monoclinic SrGa4O7 (space group C2/c) | r²SCAN0 | calculated Eg^dir: 5.57 eV | bandgap calculated with spin–orbit coupling (SOC): 5.57 eV | crystallographic density Dx: 4.72 g/cm3 | E_hull (compound itself excluded from the hull): 1 meV/atom
hexagonal GdAgSn (space group P63mc) | r²SCAN | r²SCAN fraction of the positive part of CTE(300 K) compensated by modes with γi < 0: 0.00 % | r2SCAN full-QHA average linear CTE at 300 K: 14.3 ×10⁻⁶ K⁻¹ | tensile modulus × squared mean CLTE (300 K, r2SCAN): 19.6 J/(m³ K²)
Ga2GeS (space group I-42d) | r²SCAN | optical dielectric constant: 11.02
tetragonal AgZn2GaS4 (space group I-4) | r²SCAN+rVV10 | crystallographic density Dx: 4.48 g/cm3 | E_hull (compound itself excluded from the hull): 22 meV/atom | cohesive energy Ec: 3.51 eV/atom
Sc3Te2S2 (space group C2/m) | Eliashberg theory (on r²SCAN's linear response, with PBEsol's spin-orbit correction) | electronic heat capacity coefficient calculated with r2SCAN, after any correction for spin-orbit interaction: 6.10 mJ/(mol K²) | superconducting transition temperature from anisotropic Eliashberg theory in r2SCAN, including any correction for spin-orbit coupling: 0.0 K | total EPC strength: 0.24 | isotropic Eliashberg Tc (r2SCAN, SOC-corrected where applicable): 0.0 K | product λ⟨ω²⟩ of EPC constant and mean square phonon frequency in r2SCAN, with any SOC correction: 127 meV² | electron-phonon-coupling-weighted log-average phonon energy: 19.4 meV
Al4GeSb2Te (space group I-42m) | HSE06+D3 | calculated energy band gap: 1.55 eV
monoclinic HfV2O6 (space group C2/m) | r²SCAN+U | crystallographic density Dx: 5.10 g/cm3 | E_hull (compound itself excluded from the hull): 53 meV/atom
tetragonal Ca2ScMn6Si6 (space group I4/mmm) | r²SCAN | crystallographic density Dx: 4.10 g/cm3 | E_hull (compound itself excluded from the hull): 30 meV/atom | cohesive energy Ec: 4.20 eV/atom | DOS at the Fermi level: 0.54 per eV per atom
Nb3Pd (space group Cmmm) | r²SCAN | volume: 17.1 Å^3/atom
orthorhombic Cu2MgSiSe4 (space group Pmn21) | HSE | ΔEf: -0.69 eV/atom
A15 V3Ge (space group Pm-3n), (100) surface | r²SCAN | work function: 3.83 eV
α-BeSO4 | r²SCANh (remark: without LO-TO splitting) | highest phonon wavenumber at q = 0 (without LO–TO splitting): 1158 cm⁻¹
monoclinic BiCo2BP2O10 (space group P21/m) | r²SCAN+U (remark: without scattering by spins) | κph,a (300 K, r2SCAN+U BTE): 3.50 W/m·K | lattice contribution to the thermal conductivity along b at 300 K (Peierls–Boltzmann equation, r2SCAN with a Hubbard U correction): 3.15 W/m·K | lattice thermal conductivity along the c axis at 300 K (BTE, r2SCAN+U): 3.64 W/m·K | largest principal value of the r2SCAN+U BTE lattice thermal conductivity tensor at 300 K: 3.87 W/m·K | average lattice thermal conductivity of the isotopically pure crystal at 300 K (BTE, r2SCAN+U): 3.49 W/m·K
TmRuZn (space group Pnma) | r²SCAN | crystallographic density Dx: 10.38 g/cm3 | E_hull (compound itself excluded from the hull): 75 meV/atom | DOS at the Fermi level: 0.51 per eV per atom
B2 ScRh (space group Pm-3m), (211)-oriented surface | r²SCAN | work function: 3.38 eV
zircon-type ScVO4 (space group I41/amd), temperature: 300 | Boltzmann equation in the hybrid HSE06 | orientationally averaged κph at T = 300 K from the BTE with HSE06 force constants: 3.52 W/m·K | lowest directional lattice thermal conductivity at 300 K from the Boltzmann transport equation with HSE06: 3.49 W/m·K | ratio of largest to smallest principal lattice thermal conductivity at 300 K from the phonon Boltzmann equation at the HSE06 level: 1.01 | mean relative phonon linewidth at 300 K (BTE, HSE06): 4.38 % | ratio of coherences' conductivity κC to total lattice thermal conductivity at 300 K (Boltzmann equation, HSE06): 21.84 %
MgIrO4 (space group P21/c) | time-dependent r²SCAN | energy of the dominant peak in the electron energy-loss spectrum from time-dependent DFT: 27.8 eV
Zr4N (space group Cmce), (010) surface | r²SCAN+rVV10 | work function: 3.45 eV
Y2SiTe (space group R-3m), temperature: 300 | HSE | 4ph share of the total scattering rate of heat-carrying phonons at 300 K (HSE06 phonon BTE): 13.4 % | Λ50 at 300 K (phonon BTE, HSE06): 38.6 nm
orthorhombic YRhGa (space group Pnma), (100)-oriented surface | r²SCAN | work function: 2.80 eV
cubic Cu2HfGa (space group Fm-3m) | r²SCAN | ΔEf: -0.28 eV/atom
rhombohedral Mn6Fe7 (space group R-3m), (20-25)-oriented surface | r²SCAN | work function: 4.04 eV
GdTe3 (space group Cmcm) | r²SCAN | bulk modulus K: 35 GPa
orthorhombic Tm3Cu4Ge4 (space group Immm) | r²SCAN | bulk modulus K: 113 GPa
monoclinic SiTeS (space group P21/c) | GGA-PBEsol | net spin moment: 0.00 μB/atom
orthorhombic Zr3WN6 (space group Cmc21) | r²SCAN | r2SCAN electronic dielectric constant: 8.71
rhombohedral BiScS3 (space group R3c) | HSE06 with spin-orbit coupling | Rashba-like share of the spin pattern at the bottom of the conduction band (HSE06 hybrid functional): 0.00 %
tetragonal Ca3Al2O6 (space group I4/mmm) | r²SCAN | shear modulus μ: 79 GPa | E-modulus: 202 GPa; vs measured: Ca3Al2O6 (Pa-3): Young's modulus 145 GPa
orthorhombic CaSnO3 (space group Pnma) | r²SCAN | crystallographic density Dx: 5.55 g/cm3 | E_hull (compound itself excluded from the hull): -24 meV/atom | cohesive energy Ec: 5.27 eV/atom; vs measured: density 5.572 g/cm³ (perovskite type, X-ray cell volume)
monoclinic Fe5Rh4Ge (space group C2/m) | r²SCAN | net spin moment: 1.87 μB/atom
BeAl2S4 (space group I-42m) | r²SCAN | volume: 19.2 Å^3/atom
rhombohedral In3HfO6 (space group R-3) | anisotropic Eliashberg theory in r²SCAN | superconducting transition temperature from anisotropic Eliashberg theory with the r2SCAN functional: 5.2 K